Computed values

Formula, Symmetry, System, Method, Remark, Result
"alpha-cristobalite SiO2 (101) surface, single silanol coverage 4.9 /nm²", -, "reaction O-HfCl3* + HCOOH → O-HfCl2(O2CH)* + HCl (co-reactant's ligand exchange; following O-H* + HfCl4 → O-HfCl3* + HCl; the grafted Hf is bonded to one O and one OH of the surface), 1.63 nm² simulation cell", transition-state theory on RPBE//r2SCAN+rVV10, r2SCAN+rVV10 missed its lab check on barriers; the products lie above the transition state; the saddle may be that of another motion, log10 of the rate constant in s⁻¹ from the adsorbed state at 300 °C 8.3; log10 of the rate constant in s⁻¹ from the adsorbed state at 400 °C 9.1
RuAl, Pm-3m, "free-standing 1.12 nm thick (111) film, 13 atomic layers, both faces Al-terminated, with 6.5 H atoms/nm² adsorbed in an ordered layer on the top face, 300 K, current along [10-1]", PBEsol on rescaled r2SCAN geometries, not checked against measurements, G_ball/W 11.1 G₀/nm; ballistic conductance per unit area 0.773 ×10¹⁵ S/m²; ballistic conductance per unit area normalised by its bulk value 0.564; σ/σ_bulk in the constant relaxation time approximation with τ = τ_bulk 0.313; ballistic conductance relative to the clean film along the same crystal direction 1.03
"Si(100)-(2×1), with one Cl on each dimer atom", -, "etch step (*Ge)(*Si)SiCl2 + Cl2(g) → (*Si)SiCl3 + *GeCl (Cl2 breaking the Si-Ge back bond; once the site has reacted with 1 Cl2; Ge in place of one of the site's Si neighbours), 1.18 nm² cell", ωB97M-V//r2SCAN+rVV10 with a CCSD(T) cluster correction, not checked against measurements; includes the strain of a crowded layer, reactant adsorption energy before reaction (negative means binding) -0.24 eV; energy of the product relative to the separated reactants -2.48 eV
N_O in a-InGaZnO4 (cooling rate 3 K/ps), -, "O site with bonds to Ga (1.84, 1.86 Å) and In (2.20 Å) before defect formation, εF at the CBM, μ = ½E(N2) and ½E(O2)", DD-PBE0, "a learned potential made the glass; not checked against measurements, and a related check on crystals missed; one site in one model", energy of formation for charge state -1 3.04 eV